Simulation summary

We ran HSE06 on an isolated sheet of Sc2Se2Te [R-3m, No. 166] (1 layer) and found that its electron affinity (EA) is 4.40 eV.
We ran BLYP on a sheet of WSTe [R3m] (3 layers) (remark: doubtful) and found that its work function Φ is 5.47 eV.
When the (11-20) surface of Rb2PtC2 [P-3m1, No. 164] (5.5 Å film) is calculated with PBEsol (remark: doubtful: it includes the strain energy of another functional's geometry), the γ_surf is 0.24 J m⁻².
We ran PW91 on GaAlNAs [Pmc2_1, No. 26] (remark: doubtful: it includes the strain energy of another functional's geometry) and found that its E_form is -0.47 eV per atom.